Co-Ni compound CoNi2 in I4/mmm, No. 139, biaxial ε_∥ = +1%, (001) plane | SevenNet-0 (machine-learned potential) | volume: 11.0 Å³ per atom
ordered In0.75Al0.25As in Pm, No. 6 | BEEF-vdW | volume: 28.4 Å³ per atom